DFT results

## Sr3Ca2Si2N6 (C2/c)
r2SCAN meta-GGA results
electron effective mass me* along the b direction: 0.44 mₑ
me* at 19° from [10−1]: 0.50 mₑ
me* at 4° from [101]: 0.53 mₑ

## Tl2Ag(CO3)2 (C2/m)
r2SCAN meta-GGA results
electron effective mass me* along the b direction: 0.19 mₑ
electron effective mass in a direction tilted 15 degrees from the perpendicular to the ab plane: 14 mₑ

## C4H8N2O (P21/c)
r²SCAN+rVV10 results
electron eff. mass (17° off the (100) normal): 2.5 mₑ
electron m* at 17° relative to the c axis: 2.7 mₑ
electron effective mass me* along the b direction: 4.0 mₑ

## LiSr2ScB4O10 (P21/c)
r2SCAN meta-GGA results
electron effective mass me* along the b direction: 3.4 mₑ
electron effective mass in a direction tilted 13 degrees from the perpendicular to the ab plane: 24 mₑ
electron mass 13° off the a-axis: 44 mₑ

## Ba2AcSbO6 (R-3)
r2SCAN meta-GGA results
mn* parallel to the (001) plane: 0.42 mₑ
electron effective mass along c: 0.44 mₑ

## MgSO4·5H2O (P-1)
r²SCAN+rVV10 results
effective electron mass along a direction 17° from [010]: 0.50 mₑ
electron eff. mass (9° off the (100) normal): 0.51 mₑ
electron effective mass in a direction tilted 14 degrees from the perpendicular to the ab plane: 0.54 mₑ

## C20H26N4O6 (P-1)
r²SCAN+rVV10 results
electron m* (∥ a): 1.9 mₑ

## BaLaCuTeSe2 (Pnma)
r²SCAN+rVV10 results
electron effective mass me* along the b direction: 0.42 mₑ
electron m* (∥ a): 0.95 mₑ
electron effective mass along c: 1.6 mₑ

## Zr11VO24 (Pmm2)
r²SCAN+U results
electron m* (∥ a): 2.5 mₑ
electron effective mass along c: 9.2 mₑ

## C17H10FN3O2 (P-1)
r²SCAN+rVV10 results
electron m* (∥ a): 3.2 mₑ
effective electron mass along a direction 6° from [010]: 42 mₑ

## TlPuBr4 (C2/m)
r²SCAN+rVV10 results
electron effective mass me* along the b direction: 2.5 mₑ

## Aurivillius-phase Bi2NbO5F (Pca21)
r2SCAN meta-GGA results
electron effective mass along c: 0.44 mₑ
electron m* (∥ a): 0.47 mₑ

## Li2Sc2NpS6 (C2/m)
r2SCAN meta-GGA results
electron effective mass me* along the b direction: 1.6 mₑ
electron m* (∥ a): 4.9 mₑ

## Zr3Ni4As4 (I-42m)
r2SCAN meta-GGA results
mn* parallel to the (001) plane: 0.60 mₑ
electron effective mass along c: 2.0 mₑ

## C10H17Cl5ORuS2 (P-1)
r²SCAN+rVV10 results
effective electron mass along a direction 9° from [010]: 11 mₑ
electron effective mass in a direction tilted 20 degrees from the perpendicular to the ab plane: 19 mₑ

## olivine-type CoPO4
r²SCAN+U results
electron effective mass along c: 8.6 mₑ
electron effective mass me* along the b direction: 18 mₑ
electron m* (∥ a): 35 mₑ

## SrIrF6 (R-3)
r2SCAN meta-GGA results
mn* parallel to the (001) plane: 21 mₑ
electron effective mass along c: 11 mₑ

## CoMn4O8 (R-3m)
r²SCAN+U results
mn* parallel to the (001) plane: 1.7 mₑ
electron effective mass along c: 1.8 mₑ

## NiTeI2 (P21/m)
r²SCAN+U+rVV10 results
electron m* at 2° relative to the c axis: 0.39 mₑ
electron effective mass me* along the b direction: 0.92 mₑ
electron eff. mass (2° off the (100) normal): 7.2 mₑ

## MgNb2Ir3Sb3 (Cc)
r2SCAN meta-GGA results
electron effective mass me* along the b direction: 0.50 mₑ
me* at 13° from [101]: 0.56 mₑ
me* at 13° from [10−1]: 0.85 mₑ

## IrI4 (C2/m)
r²SCAN+rVV10 results
me* at 10° from [10−1]: 1.1 mₑ
me* at 19° from [101]: 1.2 mₑ
electron effective mass me* along the b direction: 3.8 mₑ

## KYP2Se6 (P212121)
r²SCAN+rVV10 results
electron m* (∥ a): 0.86 mₑ
electron effective mass me* along the b direction: 1.5 mₑ
electron effective mass along c: 1.7 mₑ

## LiBa5GaN3F5 (Pnma)
r2SCAN meta-GGA results
electron effective mass me* along the b direction: 1.2 mₑ
electron m* (∥ a): 3.2 mₑ
electron effective mass along c: 4.7 mₑ

## CsLiPbCl6 (P312)
r²SCAN+rVV10 results
mn* parallel to the (001) plane: 2.1 mₑ
electron effective mass along c: 2.0 mₑ

## KTlCuBr4 (P21/m)
r²SCAN+rVV10 results
electron effective mass me* along the b direction: 0.62 mₑ
electron m* at 17° relative to the c axis: 18 mₑ
electron eff. mass (17° off the (100) normal): 45 mₑ

## CdScPuO6 (P-31c)
r2SCAN meta-GGA results
mn* parallel to the (001) plane: 2.3 mₑ
electron effective mass along c: 4.1 mₑ

## Bi4Ru6O19 (P1)
r2SCAN meta-GGA results
me* at 13° from [111]: 7.2 mₑ
me* at 9° from [01−1]: 9.5 mₑ
electron mass 9° off the a-axis: 14 mₑ

## CsAg2Br2F (P21/m)
r²SCAN+rVV10 results
electron effective mass in a direction tilted 19 degrees from the perpendicular to the ab plane: 0.32 mₑ
electron mass 19° off the a-axis: 0.34 mₑ
electron effective mass me* along the b direction: 0.39 mₑ

## Y3CmS6 (P21/m)
r2SCAN meta-GGA results
electron effective mass me* along the b direction: 0.44 mₑ
electron effective mass in a direction tilted 9 degrees from the perpendicular to the ab plane: 1.1 mₑ
electron mass 9° off the a-axis: 2.0 mₑ

## RbGdTeSe (R3m)
r²SCAN+rVV10 results
mn* parallel to the (001) plane: 0.59 mₑ
electron effective mass along c: 0.87 mₑ

## FrBiSe2 (R-3m)
r²SCAN+rVV10 results
mn* parallel to the (001) plane: 0.15 mₑ
electron effective mass along c: 0.87 mₑ

## K2HfGe2O7 (C2/c)
r2SCAN meta-GGA results
electron m* (∥ a): 0.41 mₑ
electron effective mass me* along the b direction: 0.43 mₑ
effective mass of electrons along the ab-plane normal: 0.55 mₑ